Computed values

When GeSi5 (P3m1) is calculated with HSE06 hybrid DFT, the mean atomic volume is 20.5 Å3/atom.